[HSE06] monoclinic hafnium dioxide, defect pair of substitutional Ca on the Hf site and an O vacancy (Ca_Hf–V_O), charge -1, spin 1/2, on the O site with 3 Hf at a mean 2.08 Å, about C1 symmetry, nucleus: Hf with 6 O at 2.03 to 2.22 Å, with the most spin (remark: hardly checked against measurements for such a metal; the orbital term is left out, and may be large; the isotropic part lacks core polarization): principal component of A(¹⁷⁷Hf) with the smallest absolute value = 189 MHz, ¹⁷⁷Hf A-tensor eigenvalue of intermediate magnitude = 195 MHz, principal component of A(¹⁷⁷Hf) with the largest absolute value = 237 MHz